First-principles data

Formula & Symmetry & Case & Method & Solution energy of As on the C site [eV] & Solution energy of As on the C site at saturation [eV] & Volume change per As atom substituting for C [Å3] \\
\hline
HfNb$_5$C$_6$ & C2/m, monoclinic & arsenic dissolved at low concentration & r2SCAN & 2.72 & 3.15 & 13.8 \\
V4GaC3 & P63/mmc & dilute As solute & r2SCAN & 3.42 & 4.32 & 13.2 \\
Hf$_4$AlC$_2$ & Cmcm, orthorhombic & arsenic dissolved at low concentration & r2SCAN & -1.18 & 1.37 & 15.4 \\
Zr4AlC2 & Cmcm & dilute As solute & r2SCAN & -1.76 & 1.19 & 15.7 \\